DFT results

Crystal  Case  Theory  Remark  Bond length C-H [Å]  Bond length C-C [Å]  Height above the adsorbate-free surface's top heavy atom [Å]
amorphous SiO$_2$ with 4.1 OH groups/nm²  C atom (in C3H7ClSi; bonded to 3 H and C) of the adsorbed product of the step O-H* + O-Si(nPr)Cl2* → (O)2Si(nPr)Cl* + HCl (earlier: Si(nPr)Cl3 binds at O-H and loses Cl as HCl), coverage 0.69 per nm²  r2SCAN+rVV10  one small patch, and a learned potential made the glass; the surface is metastable, as it has a lower form; the product may have lower forms  1.09  1.52  3.1